Simulation summary

CuAl7W12O48 (P1)
functional: r2SCAN
remark: the magnetic order is undecided
net spin moment: 0.03 Bohr magnetons per atom

In₂CaP₂ (P6₃/mmc, No. 194)
functional: r2SCAN+rVV10
net spin moment: 0.00 Bohr magnetons per atom

SnPb₆O₈ (F-43m, No. 216)
functional: r2SCAN
density: 7.13 g/cc
energy above the convex hull of competing phases: 80 meV/atom
cohesive energy: 4.16 eV atom⁻¹

Ba2MgF6 (I4/mmm)
functional: r2SCAN+U ΔSCF, scaled to measurement
predicted lowest Ce³⁺ 4f → 5d excitation energy: 4.09 eV

Ca₄Sb₂Te (I-42d, No. 122)
functional: r2SCAN+rVV10
volume: 30.1 Å³/atom

Fe9Co7 (Pm-3m)
functional: r2SCAN, from the Fermi surface
⟨ωp⟩: 6.38 eV

Ni₃Hf₃Sb₄ (I-43d, No. 220)
functional: r2SCAN+rVV10
net spin moment: 0.00 Bohr magnetons per atom

ScAl2 (Cmmm)
functional: r2SCAN
density: 3.04 g/cc
energy above the convex hull of competing phases: 69 meV/atom
cohesive energy: 4.20 eV atom⁻¹
DOS(EF): 0.46 per eV per atom
experimental value: ScAl2 (Fd-3m): density 3.017 g/cm³ (X-ray density)